Calculated properties

Compound  Space group  System  measured  Functional  Result
Ti2VCN2  Imm2, orthorhombic  -  -  PET-MAD-S 1.6 (machine-learned potential)  V/N 9.4 A^3/atom
lithium copper titanium sulfide (LiCuTi4S8)  F-43m, cubic  -  -  SevenNet-l3i5 (machine-learned potential)  ΔHf -1.27 eV/atom
NiAl7 intermetallic  I4/mmm, tetragonal  ε_biax = +3.6% in the (001) plane  -  GGA-PBEsol  N(E) within ~0.2 eV of EF 0.342 states/eV per atom; mean in-plane normal stress in the tension-positive convention 6.661 GPa
yttrium gallium aluminum oxide (YGaAl6O12)  P1, triclinic  -  -  SevenNet-l3i5 (machine-learned potential)  V/N 10.7 A^3/atom
HgMg3S3Se  P3m1  -  -  GGA-PBEsol  theoretical bandgap 1.18 eV
HfSSe  P3m1, trigonal  under +4.5% shear between [1-100] and [11-20]  -  PBE+D3(BJ)  strain energy 7.731 meV/atom; shearing stress 2.403 GPa
molybdenum titanium nitride (MoTiN2)  P4/mmm, tetragonal  -  -  rev-vdW-DF2  stiffness matrix element C13 153.2 GPa; stiffness matrix element C33 604.2 GPa; stiffness matrix element C44 92.05 GPa; ν_VRH 0.325; aggregate compressional wave velocity VP 8.094 km s⁻¹; S-wave velocity of the polycrystalline material 4.120 km s⁻¹
Gd2SiWO8  I-4, tetragonal  -  -  r²SCAN  maximum site-projected spin moment 6.753 Bohr magnetons
potassium bismuth zirconium oxide (KBiZr2O6)  P4/mmm, tetragonal  -  -  HSE06@PBE  theoretical bandgap 3.50 eV
Mo  Im-3m  -  shear modulus = 122.9 GPa, Young's modulus = 324 GPa (bcc, 298 K), C11 = 460 GPa (bcc, single crystal, 298 K), C12 = 176 GPa (bcc)  GGA-PBEsol  N(E) within ~0.2 eV of EF 0.625 states/eV per atom; mean magnitude of the group velocity on the Fermi surface 8.000 10⁵ m/s; isotropic shear modulus μ (Hill approximation) 129.5 GPa; VRH Young's modulus 336.2 GPa; stiffness matrix element C11 492.8 GPa; stiffness matrix element C12 170.0 GPa
tetragonal PbTiO3  P4mm  -  -  GW (G0W0 from PBE)  theoretical lowest direct bandgap 3.902 eV
hcp Y  P63/mmc  -  -  PET-OMat-S (machine-learned potential)  softest optical mode frequency at q = 0 (negative if unstable) 76.59 cm⁻¹